Formula & Symmetry & Method & Remark & Maximum local magnetic moment [μB] & μ_0M_s [T] & abs(P(E$_{F}$)) [%] & Energy by which FM order is favored over the best competing order [meV per magnetic atom] \\
\hline
Zn$_{9}$Pd$_{2}$Co$_{2}$ & I$\bar{4}$3m & r²SCAN & the magnetic order is undecided & 1.96 & 0.00 & 0.00 & -1 \\